formula, symmetry, case, functional, remark, result
ordered Al0.5In0.5GaS2Se, "P1, no. 1", uniaxially strained by +2.4% along [010], HSE06, -, lowest optical phonon frequency at Γ (imaginary shown as negative) 46.34 cm⁻¹
In2AlLaO6, "R-3, no. 148", -, SevenNet-0 (machine-learned potential), -, formation enthalpy -2.4 eV atom⁻¹
HgPb3Se3Te, R3m, -, PBEsol, -, orientationally averaged effective hole mass (harmonic average) 0.413 mₑ; shear modulus (VRH average) 10.37 GPa; Young's modulus (Voigt–Reuss–Hill average) 27.34 GPa; c11 66.55 GPa; c12 47.03 GPa
1T-PtSe2, "P-3m1, no. 164", -, r²SCAN+rVV10, -, lowest optical phonon frequency at Γ (imaginary shown as negative) 176.6 cm⁻¹
Tl3NaBr4, "Cmmm, no. 65", uniaxially strained by +3% along [010], r2SCAN, -, lattice parameter along the a axis 9.281 angstrom; cell parameter along the b axis 13.44 angstrom; unit-cell edge length c 4.557 angstrom; volumetric mass density 5.583 g/cm3; nearest-neighbor distance averaged over all atoms 3.205 angstrom; shortest Na nearest-neighbour distance 3.114 angstrom
PdNb3, "Pm-3n, no. 223", -, optPBE-vdW, without LO-TO splitting, ω_max(Γ) 236 cm⁻¹
Pt3Ag2Cu, P-3m1, -1% uniaxial strain along [11-20], OFR2, -, electronic density of states near the Fermi level (within about 0.2 eV) 0.420 states/eV per atom
ordered Sc0.5In0.25Al0.25N, "P2/m, no. 10", -, SCAN, doubtful: it includes the strain energy of another functional's geometry, formation enthalpy -1.3 eV atom⁻¹
BiOsBa2O6, "R-3, no. 148", -, r2SCAN, not the ground state, me* 0.60 mₑ
GaTi2P, "R-3m, no. 166", -, r²SCAN+SOC, -, computed band gap Eg 0.0 eV
Cd5MgTe6, "R3, no. 146", -, r2SCAN, -, "lowest optical phonon frequency at Γ (imaginary shown as negative) 29.61 cm⁻¹; orientationally averaged electronic relative permittivity εr,∞ 6.808; static refractive index n(0) averaged over directions 2.609"
ordered Cd0.25Mg0.75Se0.25Te0.75, "Amm2, no. 38", -, PET-OMat-S+D3(BJ) (machine-learned potential), -, formation enthalpy -0.8 eV atom⁻¹
Ti3SeS5, R3, on the lattice of Zr3SeS5, evGW0@r²SCAN, -, computed band gap Eg 1.5 eV
SbAsOS2, "Cmc21, no. 36", -, HSE06+D3(BJ), -, average volume per atom 20 A^3/atom
RhNb, "P4/mmm, no. 123", strained +1.2% in shear between [100] and [001], SCAN, -, electronic density of states near the Fermi level (within about 0.2 eV) 0.771 states/eV per atom; average vF 6.383 10⁵ m/s; strain energy 0.711 meV/atom; shearing stress (τ) 1.223 GPa
CaC2N2Se2, C2/c, -, LMBJ, -, computed minimum direct band gap 3.947 eV
Cd5SSeTe3, R3m, -, LAK, -, computed band gap Eg 0.8 eV
ordered BeZnTe0.5S1.5, "Pm, no. 6", -, SevenNet-l3i5+D3(BJ) (machine-learned potential), -, incompressibility 71 GPa
ordered Ba0.5Sr0.5Ag2GeSi, "Amm2, no. 38", -, SevenNet-l3i5 (machine-learned potential), -, average volume per atom 22 A^3/atom
ordered AgBr0.2I0.8, "I4/mmm, no. 139", (110) plane strained biaxially by -1%, PBEsol, without LO-TO splitting, ω_max(Γ) 133 cm⁻¹
OsSi4P4, "P1, no. 1", -, r²SCAN+SOC, doubtful: it includes the strain energy of another functional's geometry, formation enthalpy -0.4 eV atom⁻¹
BIn3N3P, "Amm2, no. 38", -, r2SCAN, -, computed band gap Eg 0.0 eV
In3P2N, "Imm2, no. 44", -, PBEsol, -, computed band gap Eg 0.0 eV
AlGa4TlSb6, "P3m1, no. 156", -, HISS+SOC, doubtful: so small a gap may close between the k-points, computed band gap Eg 0.0 eV